1. Sc$_{2}$MgAl [Fm-3m, no. 225]: r²SCAN ρ$_{calc}$ 2.82 g/cm3, decomposition energy ΔE$_{d}$ (compound minus competing phases) -18 meV/atom, atomisation energy per atom 3.64 eV atom⁻¹, electronic density of states at the Fermi level N(E$_{F}$) 0.61 per eV per atom
2. CsOsO$_{4}$ [I4$_{1}$/a, no. 88]: r²SCAN ρ$_{calc}$ 4.96 g/cm3, decomposition energy ΔE$_{d}$ (compound minus competing phases) -27 meV/atom, atomisation energy per atom 4.76 eV atom⁻¹